DFT results

Ca5TaSb3O15 (space group P3m1, no. 156) was studied in MACE-MPA-0 (machine-learned potential), where its lowest zone-center optical phonon frequency (negative if imaginary) equals -192.6 cm^-1.
wurtzite indium nitride was studied in WC, where its lowest zone-center optical phonon frequency (negative if imaginary) equals 83.74 cm^-1.
Hf2FeSi (space group Pmmn) was studied in MACE-MPA-0 (machine-learned potential), where its lowest zone-center optical phonon frequency (negative if imaginary) equals 68.90 cm^-1.
Pb2SnNb3O9 (space group Cmmm, no. 65) was studied in MACE-MPA-0 (machine-learned potential), where its lowest zone-center optical phonon frequency (negative if imaginary) equals -33.32 cm^-1.
Within PET-MAD-S 1.6 (machine-learned potential), Ti2Nb3Ru5 (space group P4/mmm, no. 123) is found to have a lowest zone-center optical phonon frequency (negative if imaginary) of 54.36 cm^-1.
C4H12Br4FeP (space group F-43m, no. 216) (under biaxial strain of +1% in the (001) plane) was studied in r2SCAN+D3(BJ), where its lowest zone-center optical phonon frequency (negative if imaginary) equals 35.98 cm^-1.
Within DFT (PBEsol), Hf2SnGeO8 (space group Cmmm) is found to have a lowest zone-center optical phonon frequency (negative if imaginary) of 81.89 cm^-1.
alpha-UCdO4 (under biaxial strain of +4.5% in the (0001) plane) was studied in DFT (PBEsol), where its lowest zone-center optical phonon frequency (negative if imaginary) equals 83.35 cm^-1, its average high-frequency dielectric constant equals 7.052, its directionally averaged long-wavelength refractive index equals 2.656 and its birefringence Δn (n_e − n_o) equals -0.295.
Pt3Ni3Ge4 (space group Cm, no. 8) was studied in MACE-MPA-0 (machine-learned potential), where its lowest zone-center optical phonon frequency (negative if imaginary) equals 53.10 cm^-1.
V3Cr4 (space group R-3, no. 148) was studied in MACE-MPA-0 (machine-learned potential), where its lowest zone-center optical phonon frequency (negative if imaginary) equals 200.6 cm^-1.
FeCo10Ni (space group Pmm2, no. 25) was studied in PET-OMat-S (machine-learned potential), where its lowest zone-center optical phonon frequency (negative if imaginary) equals 72.45 cm^-1.
Ti2Au2AlIn (space group P-4m2, no. 115) was studied in HSEsol+SOC, where its lowest zone-center optical phonon frequency (negative if imaginary) equals 98.26 cm^-1.
Within MACE-MPA-0 (machine-learned potential), Ca3CrO6 (space group R3, no. 146) is found to have a lowest zone-center optical phonon frequency (negative if imaginary) of 134.6 cm^-1.
Within PET-MAD-S 1.6 (machine-learned potential), Cu3Sc3SiSe8 (space group P-4, no. 81) is found to have a lowest zone-center optical phonon frequency (negative if imaginary) of 31.06 cm^-1.
Mg2IrRhZn4 (space group Amm2) was studied in PET-OMAD-S (machine-learned potential), where its lowest zone-center optical phonon frequency (negative if imaginary) equals 56.33 cm^-1.
Within MACE-MPA-0 (machine-learned potential), HfCo2Ni2Al3 (space group P-4m2, no. 115) is found to have a lowest zone-center optical phonon frequency (negative if imaginary) of 121.7 cm^-1.